{"compound": "orthorhombic WAg(100) surface", "space_group": "Cmme, #67", "system": "t_film = 7.9 Å", "method": "PBEsol", "electron work function [eV]": 4.13}
{"compound": "IrPtSn4", "space_group": "P4/mmm", "system": "(101) surface, 7.4 Å film", "method": "r2SCAN+rVV10", "electron work function [eV]": 4.29}
{"compound": "rhombohedral Al(112̄0) surface", "space_group": "R3̄m, #166", "system": "t_film = 11.4 Å", "expt.": "Al (phase not stated): work function 4.28 eV (electrode, literature value used for barrier calculation)", "method": "r2SCAN", "electron work function [eV]": 4.17}
{"compound": "orthorhombic Co₂PtCu₂(110) surface", "space_group": "Immm, #71", "system": "t_film = 4.2 Å", "method": "optPBE-vdW", "electron work function [eV]": 5.22}
{"compound": "orthorhombic Y₂ScRh₃(100) surface", "space_group": "Cmmm, #65", "system": "t_film = 9.4 Å", "method": "r2SCAN", "electron work function [eV]": 3.72}
{"compound": "Pt₅Ag₆", "system": "(100) film, around 9 Å thick, {211} surface in the parent cubic setting", "method": "r2SCAN", "electron work function [eV]": 5.25}
{"compound": "tetragonal Ru₂IrSi₃(101) surface", "space_group": "P4/mmm, #123", "system": "t_film = 11.2 Å", "method": "HSEsol", "electron work function [eV]": 4.74}
{"compound": "rhombohedral CoPt₂Ni₂(112̄0) surface", "space_group": "R3m, #160", "system": "t_film = 9.2 Å", "method": "r2SCAN", "electron work function [eV]": 4.73}
{"compound": "monoclinic Au₃Ag₂In₂(001) surface", "space_group": "C2/m, #12", "system": "t_film = 13.2 Å", "method": "PBEsol", "electron work function [eV]": 4.12}
{"compound": "tetragonal Ti₂MoAl(110) surface", "space_group": "P4/mmm, #123", "system": "t_film = 13.7 Å", "method": "HSE06", "electron work function [eV]": 4.60}
{"compound": "orthorhombic Hf₄CN(010) surface", "space_group": "Cmmm, #65", "system": "t_film = 3.8 Å", "method": "r2SCAN", "electron work function [eV]": 3.69}
{"compound": "monoclinic Ta₂MoGe₂Si₄(001) surface", "space_group": "C2, #5", "system": "t_film = 6.6 Å", "method": "r2SCAN", "electron work function [eV]": 4.12}
{"compound": "tetragonal LaIr₄Ge₆(001) surface", "space_group": "I4̄2m, #121", "system": "t_film = 13.4 Å", "method": "PBEsol", "electron work function [eV]": 4.88}
{"compound": "RhSb2", "space_group": "P21/c", "system": "(001) surface, 12.0 Å film", "method": "LDA", "electron work function [eV]": 4.77}
{"compound": "tetragonal YIrSi₃(100) surface", "space_group": "I4mm, #107", "system": "t_film = 4.2 Å", "method": "HSE06", "electron work function [eV]": 4.42}
{"compound": "monoclinic Ca₃Hf₂TaN₆(100) surface", "space_group": "C2/m, #12", "system": "t_film = 6.9 Å", "method": "HSE06", "electron work function [eV]": 1.47}